Computed values

* Ta4CN3 [Fmm2]: r2SCAN magnetic moment 0.0 μB/atom
* CH3NH3TlGe2Cl6 [P1]: r2SCAN+rVV10 calculated band gap 3.1 eV
* BeCdSn2As4 [I-42m]: r2SCAN+rVV10 density 5.53 g/cm³, energy above competing phases 10 meV/atom, cohesive energy 3.26 eV/atom
* Li8Mg3Zn3S10 (011) surface [Pmm2]: r2SCAN surface energy 0.6 J/m2
* Zr2Ni6Rh (010) surface [C2/m]: r2SCAN surface energy 2.2 J/m2
* La2MgGeO6 [R-3]: HSE06 calculated least direct gap 6.11 eV
* Ba7SnV16O40(SeO3)8 [Pm]: r2SCAN calculated band gap 1.4 eV
* Sr3PbO4 [Fmm2]: HSE06 calculated least direct gap 3.51 eV, density 6.36 g/cm³